First-principles data

[MACE-MPA-0 (machine-learned potential)] Cs2Hg3Sn2S8 in P-1, No. 2: lowest optical phonon at the zone centre (negative if imaginary) = 23.39 cm⁻¹
[r2SCAN+SOC] In5AlAs2Sb4 in P3m1, +1% biaxial strain in the (0001) plane: energy relative to the unstrained cell = 1.940 meV/atom, mean in-plane stress, positive in tension = 0.963 GPa
[TM] SrMgAg5 in I-4m2: density of states within about 0.2 eV of the Fermi level = 0.410 states/eV per atom
[r2SCAN-L] WPdPt in Cmcm: volume = 15.3 Å³/atom
[optB88-vdW] Zr2PdSb3 in P-4m2, No. 115: density of states within about 0.2 eV of the Fermi level = 0.530 states/eV per atom
[DFT-HSE06] BeTe in F-43m, -1.5% uniaxial strain along [001]: calculated band gap = 2.53 eV [experimental value: unstrained BeTe (F-43m): band gap = 2.8 eV]
[r2SCAN+D3(BJ)] Ca3Sb2S4Te2 in R-3m, No. 166, biaxially strained by +1.5% in the (0001) plane, cell otherwise fixed (remark: without LO-TO splitting): highest zone-center phonon = 308 cm-1
[r2SCAN+rVV10] NaScCuAgCl6 in R3, No. 146: formation energy = -1.67 eV/atom
[PET-OMat-S (machine-learned potential)] Ti4Bi2Sb5As in Amm2, -2.4% biaxial strain in the (010) plane: volume = 21.4 Å³/atom
[PET-OMat-S (machine-learned potential)] Al2PN in P4/mmm, No. 123: volume = 12.6 Å³/atom
[r2SCAN+rVV10] TaWSe2Te2 in P3m1, No. 156, biaxially strained by +1% in the (0001) plane, cell otherwise fixed: lowest optical phonon at the zone centre (negative if imaginary) = 18.51 cm⁻¹
[SCAN+rVV10] Ca2Zn2Al in Immm, No. 71 (remark: doubtful: it includes the strain energy of another functional's geometry): formation energy = -0.34 eV/atom
[DFT-HSE06] CsLiCdS2 in P3m1, No. 156: calculated smallest direct gap = 2.488 eV
[DFT-r2SCAN] Bi2Se2Te in Immm, No. 71: density = 6.745 g/cm³, mean distance to the nearest neighbour = 2.968 Å, lattice constant a = 4.292 Å, lattice constant b = 5.841 Å, lattice constant c = 13.82 Å, mean distance from the Bi site to its 6 nearest neighbours = 2.999 Å [experimental value: Bi2Se2Te (tetradymite structure, R-3m): density = 7.94 g/cm³ (from X-ray cell)]
[DFT-r2SCAN] RuIr2CuAl4 in P4mm, No. 99: lattice constant a = 2.981 Å, lattice constant c = 11.92 Å, density = 10.30 g/cm³, mean distance to the nearest neighbour = 2.565 Å
[PET-OMat-S (machine-learned potential)] ScZnAlO4 in R3m, No. 160, under uniaxial strain of -3.6% in the [0001] direction: energy relative to the unstrained cell = 9.465 meV/atom, uniaxial stress, positive in tension = -7.372 GPa